Computed values

Crystal  Symmetry  Theory  Formation energy [eV per atom]
Ra2NH  P-3m1  r²SCAN+rVV10  -0.5
KSr2YBr8  P2/m  r²SCAN+rVV10  -2.2